Computed values

4H-silicon carbide, H-Sc pair (H(i)–Sc(Si)), 4H polytype, charge 0, on the Si site with 4 C at 1.88 to 1.89 Å, atom: C with 3 Si at 1.83 to 1.84 Å and 1 Sc at 2.11 Å, 2.1 Å from the defect
functional: r2SCAN ΔSCF
remark: such values missed their lab check
C 1s XPS chemical shift vs. the equivalent site in the defect-free crystal: -0.92 eV
C 1s binding energy minus its site-averaged value in the defect-free lattice: -0.95 eV
C 1s initial-state CLS vs. the equivalent site in defect-free bulk: -0.85 eV
screening contribution to the C 1s binding-energy shift with respect to the corresponding site in the pristine crystal: -0.07 eV

hexagonal tungsten carbide [No. 187], Hf in solid solution, rich limits set by the pure elements or spontaneous vacancies, ignoring other compounds
functional: optB86b-vdW on r2SCAN geometries
remark: the same calculation in r2SCAN missed its lab check; may not be converged with the cell's size; this route is in doubt
Q (V_W mechanism, equilibrium, W-rich, from the most stable site): 9.90 eV
Q (V_W mechanism, equilibrium, C-rich, from the most stable site): 9.41 eV

GaN(0001) with OH on three of every four top Ga atoms and H2O on the fourth, with adsorbed HCOOH, coverage 0.95 per nm², intact
functional: HSE06-D3//r2SCAN+rVV10
remark: not checked against measurements; the slab has an unscreened polarization field; the surface is metastable, as it has a lower form
adsorption energy (negative if bound): -0.80 eV

an extra Bi atom in amorphous La2O3, charge +1, Fermi level at mid-gap, mean over cells' lowest sites
functional: r2SCAN+rVV10 on r2SCAN geometries
remark: not checked against measurements; a learned potential made the glass; the glass settled further in some cells
solution energy relative to bulk Bi: -0.25 eV
insertion energy relative to an isolated Bi atom: -2.79 eV

monoclinic ZrO2 [P21/c], Pd on Zr's site, charge -1, spin 1/2, about C1 symmetry, nucleus: Pd with 6 O at 1.97 to 2.25 Å, part of the defect and with the most spin
functional: PBEsol on HSE06 geometries
remark: transition-metal guests' couplings missed their lab check; the orbital term is left out, and may be large
axial term (A∥ − a)/2 of the hyperfine interaction with the palladium-105 nucleus: -34.1 MHz

2,4-pentanedione (enol form) adsorbed on the bare (110) surface of IrO2, coverage 0.83 per nm², intact
functional: r2SCAN+rVV10
remark: this method missed its lab check; the thin slab distorts; at best metastable, as a reacted form is lower in r2SCAN+rVV10
adsorption energy (negative if bound): -3.63 eV

α-cristobalite SiO2(101) with 4.9 NH2 per 100 Å², etch step (*O)2SiF2 + HCl(g) → (*O)SiClF2 + *OH (HCl breaking the Si-O back bond; once the site has reacted with 1 HF), 1.63 nm² cell
functional: HSE06-D3(BJ)//r2SCAN+rVV10 with a CCSD(T) cluster correction
remark: r2SCAN+rVV10 missed its lab check on barriers; the surface is metastable, as it has a lower form
E(TS) − E(separated reactants): 1.20 eV
backward barrier from a reaction intermediate: 0.73 eV

amorphous phase of Ga2O3, reaction Ga-O + H2 → Ga-H + H-O of one molecule with one Ga-O bond, at one 1.79 Å bond picked for a low transition state, with the attacked Ga bonded to 4 O, and the leaving O to 2 Ga at an angle of 103° to the bond
functional: r2SCAN on r2SCAN+rVV10 geometries
remark: the same calculation in r2SCAN+rVV10 missed its lab check on reaction energies; a learned potential made the glass; other bonds change too; the search is unsure in glasses with a metal; reducing the cations instead may be far more favourable; includes a lasting rearrangement of the glass
E(product) − E(empty glass) − E(free molecule): -0.16 eV

amorphous Ga-Zn oxide (Ga:Zn = 5:1), O atom (bonded to 2 Ga and 1 Zn; 3.07 Å from the defect) at interstitial H (charge -1; as a hydroxyl; nearest metals Ga at 2.4 Å, Ga at 2.5 Å, Ga at 2.5 Å, Ga at 2.6 Å and Zn at 2.6 Å)
functional: LAK on r2SCAN geometries
remark: such values missed their lab check; a learned potential made the glass; metals trap two of the electrons; includes a lasting rearrangement of the glass
nuclear quadrupole coupling constant C_Q of ¹⁷O: 4.66 MHz

YAG (YAG) [No. 230], substitutional Nb impurity at the Y site (Nb(Y))
functional: DD-RSH-CAM
remark: less sure for a partly filled d or f shell; the host's gap may be too wide
(2+/+) defect level above the top of the valence band: 3.56 eV
(2+/+) defect level below the bottom of the conduction band: 4.52 eV
(+/0) defect level above the top of the valence band: 5.12 eV
(+/0) defect level below the bottom of the conduction band: 2.96 eV

amorphous AlOF, ligand transfer F* + Zn(C2H5)2 → C2H5* + ZnF(C2H5), which hands C2H5 to a top Al atom (originally bonded to 4 F and 2 O), 1.39 nm² cell
functional: ωB97M-V//r2SCAN+rVV10
remark: not checked against measurements; one site of one small amorphous model; the ligand ends on another atom; the starting site has a lower form
reaction energy from the most stable bound state found to the separated products: 2.41 eV

loss of one I atom from adsorbed MoO2I2 to the Mo(321) surface, leaving MoO2I* and I*, at a hydrogen precoverage of 10.8 atoms per nm², 1.11 nm² cell
functional: optB88-vdW//rev-vdW-DF2
remark: the same calculation in rev-vdW-DF2 missed its lab check on clean surfaces' barriers; the layer rearranges into a higher form than its reference, and a lower one may exist
ETS − E(gas-phase reactant): -4.88 eV
coverage-induced shift of the transition-state energy from its clean-surface value, both relative to the gas phase: 1.82 eV

P21/c monoclinic phase of Hf0.5Zr0.5O2 with Sc dopants on 9.38% of cation sites and V co-dopants on 9.38%, stress-free, one quasi-random Hf13Zr13Sc3V3O64 cell
functional: r2SCAN
mean strain-clamped static permittivity, electronic plus ionic: 22.2
lowest principal static dielectric constant at constant strain: 16.9
intermediate principal static dielectric constant at constant strain: 23.5
largest principal static dielectric constant at fixed strain: 26.4

CH3CN on CoSi2(111) with Si termination and an Co precoverage of 2.7 per nm², 1.12 nm² cell
functional: rev-vdW-DF2
net Bader charge of the adsorbate: -0.99 e
adsorption-induced work function change: -0.50 eV
highest-frequency harmonic mode of the adsorbate: 3033 1/cm

Si(100)(2×1)-H, one H per dimer atom, with F substituted for H at 3.4 nm⁻², one impact of a neutral 25 eV Ar atom, incident along the normal, on a line that passes 1.44 Å from F 1.5 Å above the top and 1.75 Å from Si at the top, slab at 0 K
functional: RPBE on r2SCAN geometries
remark: not checked against measurements; one trajectory, not a mean
reaction energy for initial slab + free projectile → relaxed slab + outgoing species at rest: 2.27 eV

aqueous cleavage of the Ge-O bond of Ge(GeH3)3-OH (a cluster model of germanium) by HF2⁻, 3 further explicit waters, etchant at 1 mol/L, associative path
functional: PBE0-D3(BJ)/SMD//B3LYP-D4
remark: this method missed its lab check; no saddle was found, so a constrained structure stands in for it
TS3 free energy vs. free reactants (Ge-O bond rupture, 25 °C): 34.4 kJ/mol

homogeneous gas reaction in which WHCl5 and BH3 swap ligands to yield WH2Cl4 and BH2Cl
functional: transition-state theory with Eckart tunneling on ωB97M-V//ωB97X-D3(BJ) (ωB97X-V for some structures)
remark: not checked against measurements; in ωB97M-V at 300 °C it's limited by collisions, so only an upper bound; overstated, as the saddle lies below the reactants; another path may be far faster
log₁₀ reaction probability per collision (100 °C, high-pressure limit): 0.0
log₁₀ reaction probability per collision (200 °C, high-pressure limit): 0.0
log₁₀ reaction probability per collision (300 °C, high-pressure limit): 0.0
log₁₀ reaction probability per collision (400 °C, high-pressure limit): -0.2

aqueous ligand exchange reaction [Hf(HPO4)(OH)4(H2O)]²⁻ + H3PO4 → [Hf(HPO4)(H2PO4)(OH)3(H2O)]²⁻ + H2O, ligand, in any protonation state: phosphate
functional: PBE0-D3(BJ)/SMD//B3LYP-D4 with 12 explicit outer waters
remark: not checked against measurements, and ωB97M-V/SMD's mean absolute error on binding constants is 2.5 log units
decimal logarithm of the equilibrium constant K at 25 °C: 5.9

a regular N atom near the interface of nitrided SiO2 on the polar faces of 4H-SiC, 1.2 Å into the amorphous SiO2 from interface 1, the Si face, (0001), of 4H-SiC against nitrided SiO2, total charge +1, reaction: H in a bond of the channel → H on the interface's N
functional: r2SCAN + transition-state theory with a kT/h prefactor
remark: one path at one site in one model; not checked against measurements
log₁₀ of the forward reaction rate (s⁻¹) including zero-point energy at 125 °C: 9.3
log₁₀ of the forward reaction rate (s⁻¹) including zero-point energy at 400 °C: 11.0
zero-point-corrected log10 of the reverse reaction rate in s⁻¹ at 125 °C: -12.3
zero-point-corrected log10 of the reverse reaction rate in s⁻¹ at 400 °C: -1.8

metal-ferroelectric-metal stack of (111)-oriented Pca2_1 Hf0.5Zr0.5O2 and Ir(111) electrodes at zero bias, 6 cation planes thick, ordered alloy, fcc Ir strained to fit the film, abrupt single-domain model, polarization counted from cubic fluorite, with 1/2 O removed and 1/2 F added for each outermost cation at its top interface, polarized toward the top interface
functional: r2SCAN+rVV10
remark: not checked against measurements
internal electric field along the film normal (positive along the polarization): -0.1 MV/cm

tetragonal (P42/nmc) ZrO2 co-doped with 6.25 at.% Ge and 6.25 at.% Ce (cation basis), stress-free, one quasi-random Zr28Ge2Ce2O64 cell
functional: HSE06
remark: not checked against measurements
mean optical dielectric constant: 4.78

amorphous Al2O3 between W(110) electrodes, W atom (bonded to 1 O at 2.10 Å and 8 W at 2.62 to 3.15 Å; in the electrode's outer plane) in a stack
functional: r2SCAN ΔSCF
remark: atoms' shifts narrowly missed their lab check; one small model of the interface; the stack has a lower, rebuilt form
Fermi-level-referenced W 4f7/2 binding energy (calibrated with one measured line): 30.87 eV
W 4f CLS vs. mean BE inside the electrode: -0.24 eV

cubic hafnium carbide [No. 225], in tension along [111], other stresses relaxed
functional: r2SCAN
transverse strain along [1-10] at 1% tensile strain: -0.2 %
transverse strain along [1-10] at 2.5% tensile strain: -0.5 %
transverse strain along [1-10] at 5% tensile strain: -0.9 %
transverse strain along [1-10] at 7.5% tensile strain: -1.2 %
transverse strain along [1-10] at 10% tensile strain: -1.5 %
transverse strain along [1-10] at 12.5% tensile strain: -1.8 %

amorphous InGaZnO4 quenched at 3 K/ps, In atom (neighbours O at 2.14, 2.18, 2.19, 2.41 and 2.43 Å; H at 1.78 Å; nearest metal Ga at 3.20 Å; 1.78 Å from the defect) at an O vacancy holding one H (charge -1; as H on metal; the missing O was bonded to 1 In, 1 Ga and 1 Zn; nearest metals Zn at 1.7 Å, In at 2.0 Å, Ga at 2.6 Å, Ga at 3.4 Å and Ga at 3.6 Å)
functional: LAK ΔSCF on r2SCAN geometries
remark: not checked against measurements; a learned potential made the glass; metals trap two of the electrons, and in HSE06 such forms are almost never as stable as charge +1; without the cell's charged background, about 0.2 eV higher per unit of positive charge
In 3d binding energy relative to the average for indium in the defect-free film: 0.24 eV

fluorinated C-type Y2O3(111), 9.3 F per nm², etch step *YF2 + *O + HF(g) + HF(g) → *YF2-F + *O-H + HF(g) (HF splitting its H-F bond over YF2 and O, with a second HF as the proton's relay), at a site with one Y that starts bonded to O at 2.20, O at 2.22, O at 2.28, O at 2.33, F at 2.29 and F at 2.38 Å, 1.94 nm² cell
functional: HSE06-D3(BJ)//r2SCAN+rVV10
remark: not checked against measurements; the surface has many forms, and lower ones may exist
combined adsorption energy E_ads of both molecules in the pre-reaction complex (negative if favourable): -1.22 eV
ΣE(isolated products) − ΣE(isolated reactants): -1.53 eV
reaction energy from separated reactants to adsorbed products: -2.31 eV
E_des of the gaseous product: 0.78 eV

one V atom on free-standing nanoporous graphene with a F-terminated one-ring pore (6 C atoms removed, 6 rim atoms each bonded to one F)
functional: RPBE on r2SCAN+rVV10 geometries
remark: not checked against measurements; leaving the opening costs more; a lower state that displaces an atom of the sheet isn't counted; this method shows no barrier at that structure
permeation barrier across the sheet, referenced to the lowest-energy site: -0.14 eV

Ag diffusion along the coincidence interface of Cu(111) with N-terminated WC-type TaN(0001), matched at 4:3 surface cells, rotated by 30°, TaN strained by -0.6% and -0.6%
functional: r2SCAN
remark: this method missed its lab check; an idealized interface
segregation energy relative to the most stable site in bulk Cu (negative = favourable): -0.04 eV

Mg_6 on clean monoclinic HfO2(-111), lowest form found, unreacted with the surface
functional: r2SCAN+rVV10
remark: this method missed its lab check; a larger cell may hold a lower, longer shape; rests on an intact structure that is metastable against reacting with the surface
island binding energy per atom with respect to well-separated adatoms (> 0 if bound): 0.31 eV
reaction energy for cluster(N) → cluster(N−1) + isolated adatom, all adsorbed: 0.38 eV

substitutional Cl at the O site in a-InGaZnO with In:Ga:Zn = 3:1:1, at an O site originally bonded to In at 2.06 Å, In at 2.06 Å, In at 2.17 Å
functional: HSE06
remark: a learned potential made the glass; not checked against measurements; one site in one model; one of its charges may have a lower form; includes a lasting rearrangement of the glass
(+/-) defect level below the bottom of the conduction band: -0.69 eV

short-circuited NbN(111)/Hf0.5Zr0.5O2(001)/NbN(111) capacitor with a polar Pca2_1 film and N-terminated electrodes, 8 cation planes thick, ordered alloy, rock-salt NbN strained to fit the film, abrupt single-domain model, polarization counted from cubic fluorite
functional: LDA on r2SCAN+rVV10 geometries
remark: the same calculation in HSE06 missed its lab check; an electrode reconstructed
φBp at the interface where P points from the film into the electrode: 0.75 eV

β-Si3N4(0001) with 6.0 NH2 and 6.0 NH per nm², F atom (in C5H4F3O2, which has no bond to the surface; bonded to C; one of 3 alike) of reacted trifluoroacetylacetone (enol) (split into C5H4F3O2 (with no bond to the surface) and H (on N)), coverage 0.67 per nm²
functional: PBEsol ΔSCF on r2SCAN+rVV10 geometries
remark: not checked against measurements; other products may be lower
core-level F 1s binding-energy shift (relative to F bonded to C in gaseous Htfac): -2.16 eV

hexagonal palladium silicide [No. 189], Mo diffusing by the vacancy mechanism, on Pd's site, paired with a vacancy of Pd
functional: RPBE on r2SCAN geometries
remark: not checked against measurements; activation energies built on it missed their lab check
diffusion barrier along [001]: 1.32 eV
Em (3D), upper bound: 1.54 eV
maximum saddle-point energy of the dopant-moving jumps, with the lowest dopant–vacancy pair as zero: 1.32 eV